First-principles data

## CrO$_{10}$V$_{3}$ (space group P$\bar{4}$m2)
r2SCAN+U+rVV10 results
Cr 3d electron count per atom (filled states): 3.9
occupied Cr 3d band centre relative to E$_{F}$: -5.35 eV
V 3d electron count per atom (filled states): 2.9
occupied V 3d band centre relative to E$_{F}$: -5.08 eV
O 2p electron count per atom (filled states): 4.7
occupied O 2p band centre relative to E$_{F}$: -4.23 eV

## C$_{24}$H$_{24}$B$_{2}$O$_{6}$ (space group P$\bar{1}$)
r2SCAN+rVV10 results
first-order pressure coefficient of the electronic gap: -55.4 meV/GPa
calculated hydrostatic deformation potential of the gap (dE_g/dlnV): 0.66 eV
calculated logarithmic volume derivative of the minimum direct bandgap: 0.65 eV
bulk modulus: 11.9 GPa

## Rb$_{4}$P$_{2}$S$_{6}$·6H$_{2}$O (space group P2$_{1}$/c)
r2SCAN meta-GGA results
m$_{e}$* (DOS): 2.1 m_e
effective density of states in the conduction band at 300 K: 7.9e+19 per cm³
energy offset of the second conduction band from the first: 0.00 eV
valence-band hole effective mass: 21 m_e
density-of-states mass m$_{d}$* for holes: 13 m_e
N$_{v}$ at 300 K: 1.2e+21 per cm³

## Cd$_{2}$Cs$_{2}$PbS$_{4}$ (space group C2/m)
r2SCAN+rVV10 results
m$_{e}$* (4° from [100]): 0.39 m_e
electron effective mass along the b axis: 0.42 m_e
conduction-band effective mass at 4° from the normal to the (001) plane: 1.9 m_e

## antiperovskite InLu$_{3}$N (space group Pm$\bar{3}$m)
r2SCAN meta-GGA results
first-neighbor distance r(Lu–N): 2.33 Å
first-neighbor distance r(Lu–In): 3.29 Å

## Fr$_{2}$O$_{7}$Pu$_{2}$ (space group C2/m)
r2SCAN shifted to the HSE06 gap results
n(589 nm, E ⊥ ab): 2.10
RI at 589 nm (along b): 2.33
a-axis refractive index at 589 nm: 2.51

## NiSe$_{4}$V (space group P2/m)
r2SCAN+rVV10 results
mean Bader basin volume V$_{Bader}$ of Ni: 10.2 Å³
mean Bader basin volume V$_{Bader}$ of V: 9.7 Å³
mean Bader basin volume V$_{Bader}$ of Se: 25.5 Å³

## LiMgO$_{4}$Pt (space group Imma)
r2SCAN meta-GGA results
saturation magnetic polarisation J$_{s}$: 0.15 T
DOS spin polarization at E$_{F}$: -89 %

## Ho$_{6}$O$_{12}$W (space group R$\bar{3}$)
r2SCAN meta-GGA results
splitting of the top two valence bands: 0.00 eV

## Al$_{2}$H$_{4}$O$_{9}$Si$_{2}$ (space group Cc)
r2SCAN+rVV10 results
hole effective mass along b: 8.8 m_e
hole band mass in a direction inclined at 4° to [100]: 26 m_e
hole effective mass at 4° from the c* axis: 46 m_e

## Au$_{3}$GeSc$_{4}$ (space group R$\bar{3}$m)
r2SCAN meta-GGA results
bulk resistivity times mean free path along the axis where the product is largest: 18.8 ×10⁻¹⁶ Ω m²

## AuBaSn$_{2}$ (space group Cmcm)
r2SCAN meta-GGA results
first-neighbor distance r(Au–Sn): 2.74 Å
first-neighbor distance r(Ba–Sn): 3.69 Å